anti-CdI2-type silver(I) oxide (uniaxially strained by +2% along [11-20]) was studied in DFT-PBEsol, where its density of states at the Fermi level equals 0.668 states/eV per atom, its avg. Fermi velocity v<sub>F</sub> equals 3.682 10⁵ m/s, its E<sub>strain</sub> equals 0.634 meV atom⁻¹ and its σ<sub>uniaxial</sub> (tensile > 0) equals 0.896 GPa.